First-principles data

r2SCAN predicts that Sn2NiSc (space group Cmcm, no. 63) has a resistivity times mean free path along worst axis of 22.5 ×10⁻¹⁶ Ω m².
r2SCAN gives Ba2PtAg (space group P21/m) a resistivity times mean free path along worst axis of 28.5 ×10⁻¹⁶ Ω m².
r2SCAN predicts that Al7Zn4Y3 (space group C2/m, no. 12) has a resistivity times mean free path along worst axis of 25.3 ×10⁻¹⁶ Ω m².
r2SCAN gives In3Ir2 (space group P-3m1, no. 164) a resistivity times mean free path along worst axis of 17.5 ×10⁻¹⁶ Ω m².
r2SCAN predicts that CrHfN (space group P4/nmm) has a resistivity times mean free path along worst axis of 189 ×10⁻¹⁶ Ω m².
r2SCAN predicts that Ga3RhSr3 (space group C2/m, no. 12) has a resistivity times mean free path along worst axis of 65.6 ×10⁻¹⁶ Ω m².
r2SCAN predicts that CuNiCa2N (space group P4/mmm, no. 123) has a resistivity times mean free path along worst axis of 31.0 ×10⁻¹⁶ Ω m².
r2SCAN predicts that BiPt6Pd5 (space group Immm, no. 71) has a resistivity times mean free path along worst axis of 12.7 ×10⁻¹⁶ Ω m².
r2SCAN gives AuPt2La4 (space group I41/amd, no. 141) a resistivity times mean free path along worst axis of 36.5 ×10⁻¹⁶ Ω m².
r2SCAN predicts that Zn7Mg2La3 (space group R-3m, no. 166) has a resistivity times mean free path along worst axis of 17.2 ×10⁻¹⁶ Ω m².
r2SCAN gives Ga2InPdSc4 (space group R-3m, no. 166) a resistivity times mean free path along worst axis of 19.0 ×10⁻¹⁶ Ω m².
r2SCAN gives IrB (space group P4/nmm, no. 129) a resistivity times mean free path along worst axis of 25.3 ×10⁻¹⁶ Ω m².